Computed values

One impact of a neutral 5 eV Cl atom on clean (111) surface of copper (incident perpendicular to a 0 K slab, targeted 0.1 Å from the uppermost Cu atom, undeflected path passing 0.10 Å from a top Cu atom and 1.36 Å from one 2.1 Å below the top, at the instant of peak force on the projectile) was studied in r2SCAN+rVV10 on r2SCAN geometries (remark: not checked against measurements; one trajectory, not a mean), where its potential energy (relative to the slab at rest and the projectile far away) equals 2.46 eV.

Within r2SCAN meta-GGA, one impact of a neutral 4 eV Xe atom on clean (111) surface of platinum (snapshot at maximum force on the projectile, 45° off normal, 0 K slab, initial line of flight 1.34 and 1.03 Å from two outermost-layer Pt atoms) (remark: not checked against measurements; one trajectory, not a mean) is found to have a potential energy (relative to the slab at rest and the projectile far away) of 1.72 eV.

Within r2SCAN meta-GGA, one impact of a neutral 15 eV He atom on clean (100) surface of tungsten (incident along the normal, on a line that passes 1.81 Å from W at the top and 1.89 Å from W at the top, slab at 0 K, at the moment of the greatest force on the projectile) (remark: not checked against measurements; one trajectory, not a mean) is found to have a potential energy (relative to the slab at rest and the projectile far away) of 11.92 eV.

One impact of a neutral 25 eV Ar atom on clean (110) surface of molybdenum (incident along the normal, on a line that passes 1.56 Å from Mo at the top and 1.68 Å from Mo at the top, slab at 0 K, at the moment of the greatest force on the projectile) was studied in r2SCAN+rVV10 on r2SCAN geometries (remark: not checked against measurements; one trajectory, not a mean), where its potential energy (relative to the slab at rest and the projectile far away) equals 13.90 eV.

One impact of a neutral 56 eV Ar atom on graphite(0001) (incident along the normal, on a line that passes 0.70 Å from C at the top and 0.72 Å from C at the top, slab at 0 K, at the moment of the greatest force on the projectile) was studied in RPBE on r2SCAN geometries (remark: not checked against measurements; one trajectory, not a mean), where its potential energy (relative to the slab at rest and the projectile far away) equals 24.96 eV.

Within RPBE on r2SCAN geometries, one impact of a neutral 75 eV Ar atom on clean (-111) surface of monoclinic HfO2 (incident along the normal, aimed at a point 0.1 Å from the highest Hf atom, on a line that passes 1.69 Å from O at the top and 0.10 Å from Hf 0.9 Å below the top, slab at 0 K, at the moment of the greatest force on the projectile) (remark: not checked against measurements; the pseudopotentials make the closest collision's repulsion too high; one trajectory, not a mean) is found to have a potential energy (relative to the slab at rest and the projectile far away) of 62.90 eV.

One impact of a neutral 5 eV Cl atom on monolayer MoS2 (incident along the normal, on a line that passes 1.44 Å from S at the top and 1.89 Å from S at the top, slab at 0 K, at the moment of the greatest force on the projectile) was studied in PBEsol on r2SCAN geometries (remark: not checked against measurements; one trajectory, not a mean), where its potential energy (relative to the slab at rest and the projectile far away) equals 2.89 eV.

One impact of a neutral 25 eV Cl atom on bare Si(100)-p(2×2) surface with asymmetric dimers (incident perpendicular to a 0 K slab, targeted 0.1 Å from the uppermost Si atom, undeflected path passing 0.10 Å from a top Si atom and 1.82 Å from one 1.4 Å below the top, at the instant of peak force on the projectile) was studied in PBEsol on r2SCAN geometries (remark: not checked against measurements; one trajectory, not a mean), where its potential energy (relative to the slab at rest and the projectile far away) equals 9.13 eV.

One impact of a neutral 25 eV Ar atom on rearranged form of amorphous Si3N4 with F and NH (incident along the normal, aimed at a point 0.1 Å from the highest Si atom, on a line that passes 0.69 Å from F 0.6 Å above the top and 0.10 Å from Si 0.8 Å below the top, slab at 0 K, at the moment of the greatest force on the projectile) was studied in PBEsol on r2SCAN geometries (remark: not checked against measurements; one trajectory, not a mean; a learned potential made the glass), where its potential energy (relative to the slab at rest and the projectile far away) equals 7.42 eV.

One impact of a neutral 25 eV Ar atom on amorphous SiO2 with 4.1 Si-CH3 per nm² (incident along the normal, aimed at a point 0.1 Å from the highest Si atom, on a line that passes 1.28 Å from H 1.7 Å above the top and 1.40 Å from C 0.8 Å above the top, slab at 0 K, at the moment of the greatest force on the projectile) was studied in RPBE on r2SCAN geometries (remark: not checked against measurements; one trajectory, not a mean; a learned potential made the glass), where its potential energy (relative to the slab at rest and the projectile far away) equals 13.81 eV.